single chlorine atom on the (111) face of copper
functional: r2SCAN+rVV10
remark: not checked against measurements
E_ads (vs. isolated atom, negative = bound): -3.520 eV

Mo adatom on pseudomorphic 2 ML Cu/Co(0001)
functional: r2SCAN+rVV10
remark: this method missed its lab check on metal adatoms; the added element's arrangement is assumed
E_ads (vs. isolated atom, negative = bound): -2.579 eV

a single Cu adatom on W(110) with Mo in a quarter of its top layer
functional: RPBE
remark: the same calculation in r2SCAN+rVV10 missed its lab check on metal adatoms; the added element's arrangement is assumed
E_ads (vs. isolated atom, negative = bound): -3.080 eV

single Ir adatom on Ir(111) with a 3:1 Ir:Sn mixed surface layer
functional: DFT-PBEsol
remark: the same calculation in r2SCAN+rVV10 missed its lab check on metal adatoms; the added element's arrangement is assumed
E_ads (vs. isolated atom, negative = bound): -5.749 eV

Mo monomer on Ru(0001) with a quarter of the first-layer atoms replaced by Zr
functional: RPBE
remark: the same calculation in r2SCAN+rVV10 missed its lab check on metal adatoms; the added element's arrangement is assumed
E_ads (vs. isolated atom, negative = bound): -5.320 eV

single oxygen atom on the (111) face of silver
functional: r2SCAN+rVV10
remark: not checked against measurements
E_ads (vs. isolated atom, negative = bound): -3.326 eV

single copper atom on the (100) face of molybdenum
functional: RPBE
remark: the same calculation in r2SCAN+rVV10 missed its lab check on metal adatoms
E_ads (vs. isolated atom, negative = bound): -3.197 eV

Cu monomer on Ta(110) with a quarter of the first-layer atoms replaced by Al
functional: RPBE
remark: the same calculation in r2SCAN+rVV10 missed its lab check on metal adatoms; the added element's arrangement is assumed
E_ads (vs. isolated atom, negative = bound): -3.139 eV

Al/H/Si(100)-(2×1) (single Al adatom, one H per dimer atom)
functional: DFT-PBEsol
remark: the same calculation in r2SCAN+rVV10 missed its lab check on metal adatoms
E_ads (vs. isolated atom, negative = bound): -1.775 eV

single copper adatom on one pseudomorphic layer of Cu on Rh(111)
functional: DFT-PBEsol
remark: the same calculation in r2SCAN+rVV10 missed its lab check on metal adatoms; the added element's arrangement is assumed
E_ads (vs. isolated atom, negative = bound): -3.293 eV

Ag/TiN(111) (Ti-terminated, clean), single adatom
functional: rev-vdW-DF2
remark: the same calculation in r2SCAN+rVV10 missed its lab check on metal adatoms; the program warned about an electronic state
E_ads (vs. isolated atom, negative = bound): -3.078 eV

isolated Ir_ad on Ti(0001) (biaxial tension, ε = 3%)
functional: DFT-PBEsol
remark: the same calculation in r2SCAN+rVV10 missed its lab check on metal adatoms
E_ads (vs. isolated atom, negative = bound): -9.245 eV